Compound	Symmetry	Case	Method	a_iso(¹⁴N) [MHz]	¹⁴N anisotropic hyperfine constant b (A∥ = a + 2b) [MHz]	C_Q(¹⁴N) [MHz]	η_EFG	∫(ρ↑ − ρ↓) dV over the atom's Voronoi cell [electrons]	s-orbital spin population in the atom's PAW sphere [electrons]
wurtzite aluminium nitride	No. 186	W_{Al}, charge +1, spin 1, about C3v symmetry, nucleus: N with 3 Al at 1.91 Å and 1 W at 2.09 Å, 2.09 Å from the atom with the most spin	HSE06	-2.62	-1.25	0.91	0.00	0.092	-0.001